Calculated properties

formula, space group, case, functional, result
AgCu₂Al, "F-43m, #216", -, DFT-r2SCAN, density of states N(E) averaged over approximately EF ± 0.2 eV 0.261 states/eV per atom; mean Fermi velocity ⟨vF⟩ 12.72 10⁵ m/s
PbCuSe2, P4/mmm, -, DFT (LDA), density of states N(E) averaged over approximately EF ± 0.2 eV 0.569 states/eV per atom; mean Fermi velocity ⟨vF⟩ 5.408 10⁵ m/s
Nb2AlC MAX phase, P63/mmc, at 12 GPa, DFT-PBEsol, density of states N(E) averaged over approximately EF ± 0.2 eV 0.369 states/eV per atom
LiZnAuSn, F-43m, -, r2SCAN+SOC, density of states N(E) averaged over approximately EF ± 0.2 eV 0.219 states/eV per atom; mean Fermi velocity ⟨vF⟩ 10.52 10⁵ m/s
SrHgF₃, "R3c, #161", -, DFT-r2SCAN, density of states N(E) averaged over approximately EF ± 0.2 eV 0.375 states/eV per atom
MnFe₃, "P4/mmm, #123", -, DFT-PBE, density of states N(E) averaged over approximately EF ± 0.2 eV 1.112 states/eV per atom; mean Fermi velocity ⟨vF⟩ 2.578 10⁵ m/s; spin polarization near the Fermi level 49.12 %; maximum spin magnetic moment on a single atom 2.159 μ_B
Mn₂P, "P-62m, #189", no spin, RPBE, density of states N(E) averaged over approximately EF ± 0.2 eV 1.166 states/eV per atom; energy relative to the FM-initialized state 211.6 meV per Mn atom
Ag₃CuCo₂Sn₂, "Amm2, #38", -, DFT-PBEsol, density of states N(E) averaged over approximately EF ± 0.2 eV 0.774 states/eV per atom; spin polarization near the Fermi level -48.55 %; maximum spin magnetic moment on a single atom 1.219 μ_B
Zr₃TiN₄, "R-3m, #166", -3% biaxial strain in the (0001) plane, DFT-PBEsol, "density of states N(E) averaged over approximately EF ± 0.2 eV 0.318 states/eV per atom; strain energy 31.21 meV/atom; average in-plane normal stress (+ tensile, − compressive) -15.53 GPa"
CrS₂, "I-42d, #122", -, rev-vdW-DF2, density of states N(E) averaged over approximately EF ± 0.2 eV 0.472 states/eV per atom; spin polarization near the Fermi level 78.33 %; maximum spin magnetic moment on a single atom 2.044 μ_B
AlB3N3P, Pmm2, -, revPBE+D3(BJ), density of states N(E) averaged over approximately EF ± 0.2 eV 0.193 states/eV per atom
PdNiSi₂, "P2₁/m, #11", -, DFT-PBE, density of states N(E) averaged over approximately EF ± 0.2 eV 0.354 states/eV per atom